First-principles data

Calculations on TeBr3 in Cm (at 1.5 GPa) with rVV10 (remark: without LO-TO splitting) yield an ω_max(Γ) of 212 cm⁻¹. Calculations on V4Rh in C2/m with LDA (remark: doubtful: it includes the strain energy of another functional's geometry) yield an enthalpy of formation of -0.22 eV per atom. Calculations on Rb2YScS4 in P2/m with vdW-DF2 yield a bulk modulus B of 45 GPa. With revTPSS, we obtain for La2Cu2SbP in P-6m2 (on the lattice of La2Pt2SbP) an average DOS within approximately ±0.2 eV of the Fermi level of 0.886 states/eV per atom. With MACE-MPA-0 (machine-learned potential), we obtain for MgLa2SiO6 in I4/m (remark: without LO-TO splitting) an ω_max(Γ) of 711 cm⁻¹. Calculations on Ti5VAl2C4 in P3m1 with r²SCAN yield an ab-plane electron-phonon resistivity at 300 K of 24.48 μΩ-cm, a ρph(300 K) along c of 105.1 μΩ-cm, an electron-phonon coupling constant λ of 0.234 and an electron mean free path (EMFP) at 300 K of 8.484 nm. With PBEsol, we obtain for PbSc2RuO6 in R3 (+1% biaxial strain in the (0001) plane) an average DOS within approximately ±0.2 eV of the Fermi level of 0.473 states/eV per atom, an electron spin polarization in an energy window around EF of -98.59 %, a maximum atom-resolved spin moment of 1.161 μB, a strain energy per atom of 1.841 meV atom⁻¹ and a mean in-plane normal stress in the tension-positive convention of 2.424 GPa. Calculations on TaCo2In in Fm-3m (on the lattice of TaRu2In) with r²SCAN yield an average distance from each atom to its closest neighbor of 2.741 Å and an average of the 8 shortest interatomic distances from the Co site of 2.741 Å.